Calculated properties

At the r²SCAN+U level, the (11-20) surface plane of Ca4CoO6 (space group R-3c) (2 Ca termination above 2 O) shows a local moment on the cobalt atoms nearest the surface of 1.03 μ_B.
According to DFT (r2SCAN), the (100) surface of FeCr2S4 (space group C2/m) (ending in half a plane of Fe over 2 S) has a local moment on the iron atoms nearest the surface of 3.08 μ_B and a local moment on the chromium atoms nearest the surface of 2.66 μ_B.